At the r²SCAN+rVV10 level, (NH4)2Se4 (C2) shows a crystallographic density D$_x$ of 2.90 g/cc, a formation energy ΔE$_{cp}$ relative to the most competing phases of 2 meV per atom and a cohesive energy E$_c$ of 3.07 eV atom⁻¹. At the DFT-PBE level, Ni$_2$Lu Laves phase (Fd$\bar{3}$m, no. 227) shows a crystallographic density D$_x$ of 10.93 g/cc, a cohesive energy E$_c$ of 5.05 eV atom⁻¹ and a density of states at the Fermi level of 0.62 per eV per atom. According to DFT (r2SCAN), ZrMn (Pm-3m) (no spin) has a crystallographic density D$_x$ of 7.59 g/cc, a cohesive energy E$_c$ of 4.26 eV atom⁻¹ and a density of states at the Fermi level of 1.146 per eV per atom. According to DFT-PBE, zircon-type gadolinium chromate(V) has a crystallographic density D$_x$ of 5.44 g/cc, a formation energy ΔE$_{cp}$ relative to the most competing phases of -47 meV per atom, a cohesive energy E$_c$ of 6.00 eV atom⁻¹ and a density of states at the Fermi level of 0.80 per eV per atom. According to DFT (r2SCAN), CuCl (cuprous chloride) (P$\bar{3}$, no. 147) has a crystallographic density D$_x$ of 4.03 g/cc and a cohesive energy E$_c$ of 3.17 eV atom⁻¹. When CuCl (F-43m) is measured, the cohesive energy is 596 kJ/mol (heats of formation). When CuCl (cubic, F-43m) is measured, the density is 4.14 g/cm³ (298 K). At the DFT (r2SCAN) level, RbNaN$_2$O$_6$ (R3m, no. 160) shows a crystallographic density D$_x$ of 2.58 g/cc and a formation energy ΔE$_{cp}$ relative to the most competing phases of 34 meV per atom. At the DFT-PBE level, GdKO$_2$ (R$\bar{3}$m, no. 166) shows a crystallographic density D$_x$ of 5.57 g/cc, a formation energy ΔE$_{cp}$ relative to the most competing phases of -140 meV per atom and a cohesive energy E$_c$ of 5.38 eV atom⁻¹. In the lab, it shows a density of 5.65 g/cm³ (α-NaFeO2 type, powder, directly measured, not X-ray density). At the DFT (r2SCAN) level, Fe$_4$Na$_3$O$_8$ (R$\bar{3}$m, no. 166) shows a crystallographic density D$_x$ of 4.20 g/cc, a formation energy ΔE$_{cp}$ relative to the most competing phases of 56 meV per atom, a cohesive energy E$_c$ of 4.65 eV atom⁻¹ and a density of states at the Fermi level of 0.02 per eV per atom. At the DFT (r2SCAN) level, NaBF4 (I-4) shows a crystallographic density D$_x$ of 1.42 g/cc and a cohesive energy E$_c$ of 4.91 eV atom⁻¹. Experimentally, NaBF4 (phase not stated) has a density of 2.47 g/cm³ (298 K, orthorhombic crystals). According to r²SCAN+U+rVV10, NiCs$_2$Cl$_5$ (P4/mmm, no. 123) has a crystallographic density D$_x$ of 3.35 g/cc and a formation energy ΔE$_{cp}$ relative to the most competing phases of 79 meV per atom. At the DFT-PBE level, SiO$_2$ (silicon dioxide) (P2$_1$/c, no. 14) shows a crystallographic density D$_x$ of 4.19 g/cc, a formation energy ΔE$_{cp}$ relative to the most competing phases of 243 meV per atom and a cohesive energy E$_c$ of 6.14 eV atom⁻¹. Measurements on SiO2 (hexagonal quartz-like) find a density of 2.65 g/cm³. Measurements on SiO2 (α-quartz, P3121) find a cohesive energy of 6.3861 eV per atom (0 K). According to r²SCAN+rVV10, RbCdF3 (P4/mbm) has a crystallographic density D$_x$ of 5.02 g/cc, a formation energy ΔE$_{cp}$ relative to the most competing phases of -14 meV per atom and a cohesive energy E$_c$ of 3.68 eV atom⁻¹. In experiments on RbCdF3 (perovskite (cubic), Pm-3m), the density is 4.971 g/cm³ (298 K, X-ray).